DFT-r2SCAN predicts that a (11-20)-oriented O4PuSr surface (#166) (7.8 Å thick) has a magnetic moment of 0.33 Bohr magnetons per atom.
HSEsol predicts that a (11-20)-oriented Ga2MnRh3 surface (#164) (4.2 Å thick) has a magnetic moment of 0.85 Bohr magnetons per atom.
DFT-PBEsol predicts that a (1 0 0)-oriented Cs2MnO4Rb surface (#44) (12.5 Å thick) has a magnetic moment of 0.25 Bohr magnetons per atom.
DFT (LDA) predicts that a (001)-oriented film of Cr2W (~13 Å thick, outermost Cr replaced by V) has a magnetic moment of 0.26 Bohr magnetons per atom.
DFT-HSE06 predicts that a (10-11)-oriented Ga4Mn3 surface (#166) (7.1 Å thick) has a magnetic moment of 1.70 Bohr magnetons per atom.
BEEF-vdW predicts that a (1 0 0)-oriented FeLaSi2 surface (#63) (8.2 Å thick) has a magnetic moment of 0.50 Bohr magnetons per atom.
DFT-PBEsol gives Co4Mn2PbSn (#123) a magnetic moment of 1.26 Bohr magnetons per atom.
DFT-r2SCAN predicts that a (0 1 0)-oriented Cu2FePt3 surface (#65) (11.7 Å thick) has a magnetic moment of 0.73 Bohr magnetons per atom.
BEEF-vdW gives Fe3Co5Ni2 (Cm) a magnetic moment of 1.67 Bohr magnetons per atom.
DFT-HSE06 gives a (1 0 0)-oriented CaMnSb2 surface (#129) (4.3 Å thick) (remark: not the ground state) a magnetic moment of 1.22 Bohr magnetons per atom.
EV93 gives a (1 1 0)-oriented MnSn4Te5 surface (#79) (20.7 Å thick) (remark: not the ground state) a magnetic moment of 0.50 Bohr magnetons per atom.
DFT-HSE06 gives the (001) surface of HfCrAl4 (Pmma) (19.7 Å film) a magnetic moment of 0.44 Bohr magnetons per atom.